SrCa$_2$LaIr (P4/mmm, No. 123) / OFR2 (remark: doubtful: it includes the strain energy of another functional's geometry) / formation energy -0.29 eV per atom
In$_2$AlAs$_3$ (C222$_1$, No. 20) / DFT (PBEsol) / formation energy -0.27 eV per atom
CaPdAgZn (R3m, No. 160) / DFT (LDA) (remark: doubtful: it includes the strain energy of another functional's geometry) / formation energy -0.39 eV per atom
Rh$_3$Cu$_3$S$_8$ (R$\bar{3}$m, No. 166) / DFT (PBEsol) / formation energy -0.43 eV per atom